Computed values

At the DD-r2SCAN + one-dimensional multiphonon theory with HSE06 coupling level, N on O's site in HfSiO4 (I41/amd) (net spin 0 μB at charge +1 and 1 μB at charge 0) (remark: one charge is never the lowest (negative U); the same atoms are lower as another defect; the spin is unsure; a lower electronic state was found; one vibration describes it poorly; other routes probably dominate; such values missed their lab check badly, and real capture can be far faster) shows a direct multiphonon capture cross-section at 300 K (hole capture at charge 0) of 3.8e-17 cm². At the DD-r2SCAN + one-dimensional multiphonon theory with HSE06 coupling level, a C_{Si}-Fe_{i} pair in diamond cubic elemental silicon (spin magnetic moments of 3 and 2 μB in charge states +1 and 0, respectively, metastable in charge state +1) (remark: the pair isn't bound at some charges; from an extrapolated curve; other routes probably dominate; such values missed their lab check badly, and real capture can be far faster) shows a direct multiphonon capture cross-section at 300 K (electron capture at charge +1) of 4.6e-22 cm². According to HSE06 + one-dimensional multiphonon theory, the point defect W_{Ti} in rutile (titanium(IV) oxide) (N↑ − N↓ equivalent to 0 μB at q = +2 and 1 μB at q = +1) (remark: depends on the cell's size; from an extrapolated curve; other routes probably dominate; such values missed their lab check badly, and real capture can be far faster) has a direct multiphonon capture cross-section at 300 K (electron capture at charge +2) of 1e-15 cm², a direct multiphonon capture cross-section at 150 K (electron capture at charge +2) of 3.4e-16 cm², a direct multiphonon capture cross-section at 450 K (electron capture at charge +2) of 1.7e-15 cm², a direct multiphonon capture coefficient at 300 K (electron capture at charge +2) of 1.3e-08 cm³/s and an activation energy of the capture cross-section near 300 K (electron capture at charge +2) of 0.04 eV. According to HSE06 + one-dimensional multiphonon theory, a Zr_{Si}-O_{i} pair in alpha-quartz silicon(IV) oxide (P3221, #154) (N↑ − N↓ equivalent to 0 μB at q = 0 and 1 μB at q = -1) (remark: a lower electronic state was found; other routes probably dominate; such values missed their lab check badly, and real capture can be far faster) has a direct multiphonon capture cross-section at 300 K (hole capture at charge -1) of 1.1e-15 cm², a direct multiphonon capture cross-section at 150 K (hole capture at charge -1) of 1.4e-15 cm², a direct multiphonon capture cross-section at 450 K (hole capture at charge -1) of 1.4e-15 cm², a direct multiphonon capture coefficient at 300 K (hole capture at charge -1) of 6.4e-09 cm³/s and an activation energy of the capture cross-section near 300 K (hole capture at charge -1) of 0.01 eV. At the HISS + one-dimensional multiphonon theory with HSE06 coupling level, a Ca_{Al}-H_{i} pair in wurtzite aluminium nitride (P63mc, #186) (spin magnetic moments of 0 and 1 μB in charge states 0 and -1, respectively, metastable in charge state -1) (remark: one charge is never the lowest (negative U); one vibration describes it poorly; the carrier changes its orbital on the way; other routes probably dominate; such values missed their lab check badly, and real capture can be far faster) shows a direct multiphonon capture cross-section at 300 K (hole capture at charge -1) of 1.8e-20 cm². At the DD-r2SCAN + one-dimensional multiphonon theory with HSE06 coupling level, the point defect S_{O} in rutile tin(IV) oxide (N↑ − N↓ equivalent to 1 μB at q = +5 and 0 μB at q = +4) (remark: one charge is never the lowest (negative U); the same atoms are lower as another defect; it has rearranged away from the named sites; an unsure charge correction; such values missed their lab check badly, and real capture can be far faster) shows a direct multiphonon capture cross-section at 300 K (electron capture at charge +5) of 3.6e-17 cm². At the DD-r2SCAN + one-dimensional multiphonon theory with HSE06 coupling level, interstitial C next to interstitial O in 4H-SiC (P63mc) (net spin 1 μB at charge -1 and 0 μB at charge -2) (remark: such values missed their lab check badly, and real capture can be far faster) shows a direct multiphonon capture cross-section at 300 K (electron capture at charge -1) of 1.5e-17 cm². According to DD-r2SCAN + one-dimensional multiphonon theory with HSE06 coupling, Lu on Hf's site next to Lu on Hf's site in monoclinic HfO2 (P21/c) (net spin 1 μB at charge -1 and 0 μB at charge -2, in a metastable form at charge -2) (remark: one charge is never the lowest (negative U); the pair isn't bound at some charges; the host also self-traps holes; from an extrapolated curve; near or past the s-wave limit, so it only shows fast capture; such values missed their lab check badly, and real capture can be far faster) has a direct multiphonon capture cross-section at 300 K (hole capture at charge -2) of 2.9e-12 cm². At the HSE06 + one-dimensional multiphonon theory level, a vacancy of O in rhombohedral LaAlO3 (R-3c) (net spin 0 μB at charge +2 and 1 μB at charge +1) (remark: other routes probably dominate; such values missed their lab check badly, and real capture can be far faster) shows a direct multiphonon capture cross-section at 300 K (electron capture at charge +2) of 8.1e-15 cm², a direct multiphonon capture cross-section at 150 K (electron capture at charge +2) of 7.5e-15 cm², a direct multiphonon capture cross-section at 450 K (electron capture at charge +2) of 9.6e-15 cm², a direct multiphonon capture coefficient at 300 K (electron capture at charge +2) of 1.3e-07 cm³/s and an activation energy of the capture cross-section near 300 K (electron capture at charge +2) of 0.01 eV. According to r2SCAN + one-dimensional multiphonon theory with HSE06 coupling, Bi on Zn's site in wurtzite ZnO (P63mc) (net spin 1 μB at charge +2 and 0 μB at charge +1) (remark: one charge would lose its carrier to a band; from an extrapolated curve; other routes probably dominate; such values missed their lab check badly, and real capture can be far faster) has a direct multiphonon capture cross-section at 300 K (electron capture at charge +2) of 2.8e-17 cm². According to r2SCAN + one-dimensional multiphonon theory with HSE06 coupling, the point defect Be_{Al} in alpha-aluminum(III) oxide (R-3c, #167) (N↑ − N↓ equivalent to 2 μB at q = +1 and 1 μB at q = 0) (remark: from an extrapolated curve; such values missed their lab check badly, and real capture can be far faster) has a direct multiphonon capture cross-section at 300 K (hole capture at charge 0) of 2.7e-16 cm². According to r2SCAN + one-dimensional multiphonon theory with HSE06 coupling, the point defect F_{O} in alpha-quartz germanium(IV) oxide (N↑ − N↓ equivalent to 0 μB at q = +1 and 1 μB at q = 0) (remark: one charge is never the lowest (negative U); one vibration describes it poorly; such values missed their lab check badly, and real capture can be far faster) has a direct multiphonon capture cross-section at 300 K (hole capture at charge 0) of 8.7e-20 cm². At the HISS + one-dimensional multiphonon theory with HSE06 coupling level, Li on Zn's site next to interstitial F in InGaZnO4 (P2/m) (with its cations ordered, net spin 4 μB at charge +2 and 3 μB at charge +1) (remark: the same atoms are lower as another defect; such values missed their lab check badly, and real capture can be far faster) shows a direct multiphonon capture cross-section at 300 K (hole capture at charge +1) of 1.2e-19 cm². At the DD-r2SCAN + one-dimensional multiphonon theory with HSE06 coupling level, a P_{Si}-O_{i} pair in β-trisilicon tetranitride (P63/m, #176) (spin magnetic moments of 0 and 1 μB in charge states +1 and 0, respectively, metastable in charge state +1) (remark: it has rearranged away from the named sites; a lower electronic state was found; the pair isn't bound at some charges; one vibration describes it poorly; such values missed their lab check badly, and real capture can be far faster) shows a direct multiphonon capture cross-section at 300 K (hole capture at charge 0) of 8.6e-22 cm². According to DD-r2SCAN + one-dimensional multiphonon theory with HSE06 coupling, a Mg_{In}-V_{In} pair in bixbyite diindium trioxide (In sites: CN = 6 to O, d_avg = 2.18 Å, and CN = 6 to O, d_avg = 2.19 Å, M = 4 μB (q = +2), 3 μB (q = +1)) (remark: the same atoms are lower as another defect; the host also self-traps holes; the repulsion is overstated; such values missed their lab check badly, and real capture can be far faster) has a direct multiphonon capture cross-section at 300 K (hole capture at charge +1) of 3.2e-21 cm². According to HSE06 + one-dimensional multiphonon theory, an Y_{Zr}-V_{O} pair in ordered Hf0.5Zr0.5O2 (Pc, #7) (1Hf+2Zr-coordinated O site (mean 2.11 Å), net spin polarization 1 μB in the 0 charge state and 0 μB in the -1 charge state, -1 state taken in its metastable configuration) (remark: the pair isn't bound at some charges; such values missed their lab check badly, and real capture can be far faster) has a direct multiphonon capture cross-section at 300 K (electron capture at charge 0) of 1.6e-15 cm², a direct multiphonon capture cross-section at 150 K (electron capture at charge 0) of 1.9e-15 cm², a direct multiphonon capture cross-section at 450 K (electron capture at charge 0) of 1.5e-15 cm², a direct multiphonon capture coefficient at 300 K (electron capture at charge 0) of 1.4e-08 cm³/s and an activation energy of the capture cross-section near 300 K (electron capture at charge 0) of 0.00 eV. According to DD-r2SCAN + one-dimensional multiphonon theory with HSE06 coupling, a N_{O}-V_{Ga} pair in beta-gallium sesquioxide (C2/m, #12) (Ga site with 4 O neighbours at a mean 1.84 Å and O site with 3 Ga neighbours at a mean 1.87 Å, magnetic moment 0 μ_B at q = +2 and 1 μ_B at q = +1) (remark: one charge is never the lowest (negative U); the same atoms are lower as another defect; it has rearranged away from the named sites; the host also self-traps holes; the repulsion is overstated; depends on where the coupling is taken; such values missed their lab check badly, and real capture can be far faster) has a direct multiphonon capture cross-section at 300 K (hole capture at charge +1) of 4.8e-24 cm². According to r2SCAN + one-dimensional multiphonon theory with HSE06 coupling, the point defect Al_{Sc} in cubic scandium sesquioxide (Sc site, CN = 6 (O), d_avg = 2.12 Å, M = 1 μB (q = +1), 0 μB (q = 0), metastable at q = 0) (remark: from an extrapolated curve; such values missed their lab check badly, and real capture can be far faster) has a direct multiphonon capture cross-section at 300 K (hole capture at charge 0) of 3.9e-17 cm². At the HSE06 + one-dimensional multiphonon theory level, a P_{N}-F_{i} pair in α-gallium mononitride (N↑ − N↓ equivalent to 1 μB at q = 0 and 0 μB at q = -1) (remark: one charge is never the lowest (negative U); from an extrapolated curve; near or past the s-wave limit, so it only shows fast capture; such values missed their lab check badly, and real capture can be far faster) shows a direct multiphonon capture cross-section at 300 K (hole capture at charge -1) of 3.3e-14 cm², a direct multiphonon capture cross-section at 150 K (hole capture at charge -1) of 4e-14 cm², a direct multiphonon capture cross-section at 450 K (hole capture at charge -1) of 3.6e-14 cm², a direct multiphonon capture coefficient at 300 K (hole capture at charge -1) of 3.3e-07 cm³/s and an activation energy of the capture cross-section near 300 K (hole capture at charge -1) of 0.00 eV. At the HSE06 + one-dimensional multiphonon theory level, interstitial Ga in zinc-blende GaP (F-43m) (net spin 1 μB at charge 0 and 0 μB at charge -1) (remark: one charge is never the lowest (negative U); from an extrapolated curve; such values missed their lab check badly, and real capture can be far faster) shows a direct multiphonon capture cross-section at 300 K (electron capture at charge 0) of 1.7e-15 cm², a direct multiphonon capture cross-section at 150 K (electron capture at charge 0) of 4.5e-16 cm², a direct multiphonon capture cross-section at 450 K (electron capture at charge 0) of 2.7e-15 cm², a direct multiphonon capture coefficient at 300 K (electron capture at charge 0) of 3.3e-08 cm³/s and an activation energy of the capture cross-section near 300 K (electron capture at charge 0) of 0.04 eV. According to DD-r2SCAN + one-dimensional multiphonon theory with HSE06 coupling, the point defect Ta_{i} in zinc-blende gallium monoarsenide (N↑ − N↓ equivalent to 2 μB at q = +1 and 1 μB at q = 0) (remark: the carrier changes its orbital on the way; other routes probably dominate; depends on where the coupling is taken; such values missed their lab check badly, and real capture can be far faster) has a direct multiphonon capture cross-section at 300 K (electron capture at charge +1) of 9.7e-18 cm². At the HSE06 + one-dimensional multiphonon theory level, W on Ge's site in diamond-cubic Ge (Fd-3m) (net spin 2 μB at charge 0 and 1 μB at charge -1) (remark: the spin is unsure; from an extrapolated curve; other routes probably dominate; such values missed their lab check badly, and real capture can be far faster) shows a direct multiphonon capture cross-section at 300 K (electron capture at charge 0) of 1.6e-19 cm², a direct multiphonon capture cross-section at 150 K (electron capture at charge 0) of 2.9e-19 cm², a direct multiphonon capture cross-section at 450 K (electron capture at charge 0) of 1.1e-19 cm², a direct multiphonon capture coefficient at 300 K (electron capture at charge 0) of 4.1e-12 cm³/s and an activation energy of the capture cross-section near 300 K (electron capture at charge 0) of -0.02 eV. According to HSE06 + one-dimensional multiphonon theory, Y on Zr's site in monoclinic ZrO2 (P21/c) (net spin 2 μB at charge +1 and 1 μB at charge 0, in a metastable form at charge 0) (remark: the same atoms are lower as another defect; the host also self-traps holes; from an extrapolated curve; such values missed their lab check badly, and real capture can be far faster) has a direct multiphonon capture cross-section at 300 K (hole capture at charge 0) of 1.3e-15 cm², a direct multiphonon capture cross-section at 150 K (hole capture at charge 0) of 4.5e-16 cm², a direct multiphonon capture cross-section at 450 K (hole capture at charge 0) of 2.2e-15 cm², a direct multiphonon capture coefficient at 300 K (hole capture at charge 0) of 8e-09 cm³/s and an activation energy of the capture cross-section near 300 K (hole capture at charge 0) of 0.04 eV. At the DD-r2SCAN + one-dimensional multiphonon theory with HSE06 coupling level, Ge on Zn's site in zinc-blende ZnSe (F-43m) (net spin 0 μB at charge +2 and 1 μB at charge +1) (remark: from an extrapolated curve; other routes probably dominate; such values missed their lab check badly, and real capture can be far faster) shows a direct multiphonon capture cross-section at 300 K (electron capture at charge +2) of 2.8e-18 cm².